{"compound": "reaction RuCp2* → Ru(Cp)* + (Cp)* on Ru(10-15) precovered with 1.8 (Cp) per nm²", "system": "1.69 nm² cell", "method": "rev-vdW-DF2", "magnitude of the transition state's imaginary frequency (rigid slab) [cm-1]": 45, "net Bader charge on the adsorbate in the transition state [e]": -0.51, "zero-point correction to the forward barrier [eV]": 0.02}